DFT results

TiSi2O6 (space group C222), -0.8% uniaxial strain parallel to [010] by DFT-PBE (remark: without LO-TO splitting) → top optical phonon 1131 cm-1
NiCoMoSi6 (space group I4mm), -1.5% (001) biaxial strain by DFT-PBE → strain normal to the (001) plane 1.825 %